Simulation summary

We ran r2SCAN meta-GGA on interstitial O at an asymmetric Σ33 GB in bcc Mo, 33.6° (-2 -13 5)/(-3 -3 2) (90 sites prescreened with a machine-learned potential, this one at rank 28 from the most stable, 0.72 solute atoms per square nanometre) (remark: not checked against measurements) and found that its segregation energy from its most stable site in bulk Mo (negative if bound) is -2.07 eV.